Computed values

Calculations on the P63mc phase of ZnO incorporating 2.6×10²¹ I atoms per cm³ in place of 6.25% of its O atoms (neutral dopants in a periodic supercell, undoped r2SCAN lattice parameters, without SOC) with HSE06 on r2SCAN geometries (remark: not checked against measurements; the valence band edge is ill-defined) yield a doping-induced shift of the lowest sublevel of the split valence band edge of -0.110 eV, a spectral weight of the lowest VBM-derived level of 41 %, a shift caused by doping in the second lowest of the levels split from the top of the valence band of 0.317 eV and a Bloch spectral weight of the second level of the split VBM in order of increasing energy of 35 %.
With TASK on r2SCAN geometries, we obtain for 3C-SiC:Te (F-43m, [Te] = 1.8×10²¹ cm⁻³, 3.7% of C sites) (neutral dopants in a periodic supercell, undoped r2SCAN lattice parameters, without SOC) (remark: not checked against measurements; its carriers just fill a band of the ordered array, and might be free in a random alloy) a doping-induced shift of the lowest sublevel of the split valence band edge of -0.477 eV, a spectral weight of the lowest VBM-derived level of 26 %, a shift caused by doping in the second lowest of the levels split from the top of the valence band of 0.202 eV and a Bloch spectral weight of the second level of the split VBM in order of increasing energy of 70 %.
With TASK on r2SCAN geometries, we obtain for InGaZnO$_4$ (space group R3m) doped with 3.1×10²¹ cm⁻³ Y on 25% of the Zn sites (crystalline, separate Ga and Zn layers, periodic dopants (q = 0), undoped r2SCAN cell, w/o SOC) (remark: not checked against measurements; the valence band edge is ill-defined) a doping-induced shift of the lowest sublevel of the split valence band edge of -0.996 eV, a spectral weight of the lowest VBM-derived level of 21 %, a shift caused by doping in the second lowest of the levels split from the top of the valence band of -0.540 eV and a Bloch spectral weight of the second level of the split VBM in order of increasing energy of 50 %.
With r²SCAN, we obtain for In-doped SiGe (F-43m, 8.7×10²⁰ cm⁻³, 3.7% of Si sites substituted) (atomically ordered alloy, neutral dopants on a regular lattice, r2SCAN cell of the dopant-free crystal, SOC off) (remark: not checked against measurements) a doping-induced shift of the lowest sublevel of the split valence band edge of -0.567 eV, a spectral weight of the lowest VBM-derived level of 18 %, a shift caused by doping in the second lowest of the levels split from the top of the valence band of 0.244 eV and a Bloch spectral weight of the second level of the split VBM in order of increasing energy of 80 %.